Crystal & Symmetry & Functional & ρλ along the worst axis [×10⁻¹⁶ Ω m²] \\
\hline
CaPd2Ag & P4/mmm & DFT-r2SCAN & 16.3 \\